First-principles data

At the rVV10 level, molybdenum disulfide (MoS$_{2}$) in R$\bar{3}$m (lattice parameters set to HfS$_{2}$ values) shows a Fermi-surface average of v$_{F}$ of 1.864 10⁵ m/s and a spin polarization near the Fermi level of 71.10 %.

According to vdW-DF2, Pt$_{2}$AgZn in P4/mmm (6 GPa) (remark: doubtful) has a Fermi-surface average of v$_{F}$ of 8.803 10⁵ m/s.

At the MS-B86bl level, Hf$_{2}$ZnN in R$\bar{3}$m (under biaxial strain of +2.4% in the (0001) plane, other dimensions fixed) (remark: doubtful) shows a Fermi-surface average of v$_{F}$ of 4.687 10⁵ m/s.

According to HSE06 hybrid DFT, ordered Ta$_{0.5}$Nb$_{0.5}$Zn in P4/mmm (remark: doubtful) has a Fermi-surface average of v$_{F}$ of 7.200 10⁵ m/s.

At the vdW-DF3-opt1 level, Ba$_{3}$Y in P$\bar{6}$m2 (remark: doubtful) shows a Fermi-surface average of v$_{F}$ of 1.977 10⁵ m/s.

At the DFT (PBEsol) level, Ag2In in R3m (remark: doubtful) shows a Fermi-surface average of v$_{F}$ of 9.908 10⁵ m/s.

According to BEEF-vdW, ScNb$_{2}$Mg in P4/mmm has a Fermi-surface average of v$_{F}$ of 2.624 10⁵ m/s.

At the r2SCAN meta-GGA level, VNi$_{3}$ in I4/mmm (lattice parameters set to TaNi$_{3}$ values) shows a Fermi-surface average of v$_{F}$ of 2.628 10⁵ m/s, a max. atomic spin moment m$_{s}$ of 0.000 μ_B, a polarization-averaged intraband plasma energy of 3.610 eV, an ab-plane unscreened plasma frequency of 3.624 eV, an intraband plasma energy for polarisation parallel to the c axis of 3.582 eV and a directionally averaged resistivity–mean free path product of 13.12 10⁻¹⁶ Ω m².

At the DFT (PBEsol) level, WC-type zirconium monotelluride shows a Fermi-surface average of v$_{F}$ of 2.637 10⁵ m/s.

At the DFT-LDA level, MoNi2Al in P4/mmm (remark: doubtful) shows a Fermi-surface average of v$_{F}$ of 3.515 10⁵ m/s.

At the DFT (PBEsol) level, AlLa$_{2}$Y in I$\bar{4}$m2 shows a Fermi-surface average of v$_{F}$ of 2.817 10⁵ m/s, a polarization-averaged intraband plasma energy of 3.626 eV, an ab-plane unscreened plasma frequency of 3.735 eV, an intraband plasma energy for polarisation parallel to the c axis of 3.398 eV, a directionally averaged resistivity–mean free path product of 12.08 10⁻¹⁶ Ω m² and a basal-plane resistivity scaling figure of merit (ρ$_{0λ}$) of 11.32 10⁻¹⁶ Ω m².

At the rev-vdW-DF2 level, MgAg$_{2}$Sn in P4/mmm (remark: doubtful) shows a Fermi-surface average of v$_{F}$ of 10.60 10⁵ m/s.

According to DFT-LDA, VPt in P4/mmm has a Fermi-surface average of v$_{F}$ of 4.686 10⁵ m/s and an E − E(Pmma) of -2.74 meV atom⁻¹.

At the BEEF-vdW level, MgPt$_{2}$Al in P4/mmm (remark: doubtful) shows a Fermi-surface average of v$_{F}$ of 6.946 10⁵ m/s.

At the HSE06 hybrid DFT level, La2SrIn in P4/mmm shows a Fermi-surface average of v$_{F}$ of 2.104 10⁵ m/s.

According to HSE06 hybrid DFT, SrCaZnGa in F$\bar{4}$3m (lattice parameters set to SrCaMgGa values) (remark: doubtful) has a Fermi-surface average of v$_{F}$ of 7.289 10⁵ m/s.

According to HSE06 hybrid DFT, ordered Ba$_{0.5}$Sr$_{0.5}$Au in P4/mmm (remark: doubtful) has a Fermi-surface average of v$_{F}$ of 5.964 10⁵ m/s.

According to r2SCAN meta-GGA, InSnSb in P3m1 (uniaxial strain ∥ [0001]: -1.5%) (remark: doubtful) has a Fermi-surface average of v$_{F}$ of 8.485 10⁵ m/s.

According to r2SCAN+SOC, V$_{2}$MoRh in Fm$\bar{3}$m (remark: doubtful) has a Fermi-surface average of v$_{F}$ of 2.594 10⁵ m/s.

According to DFT-LDA, 1T-silicon ditelluride (lattice parameters set to AsTe$_{2}$ values) (remark: doubtful) has a Fermi-surface average of v$_{F}$ of 8.535 10⁵ m/s.

At the DFT-LDA level, BaIrNiCu in R3m (biaxial ε$_{∥}$ = -0.8%, (0001) plane) (remark: doubtful) shows a Fermi-surface average of v$_{F}$ of 2.498 10⁵ m/s.

According to HISS, LaScCu₂ in Fm3̄m (remark: doubtful) has a Fermi-surface average of v$_{F}$ of 4.729 10⁵ m/s.

At the vdW-DF3-opt2 level, NiPt in Pm-3m (remark: doubtful) shows a Fermi-surface average of v$_{F}$ of 2.909 10⁵ m/s.

According to HSE12s, SnAgGe in F$\bar{4}$3m (remark: doubtful) has a Fermi-surface average of v$_{F}$ of 10.21 10⁵ m/s.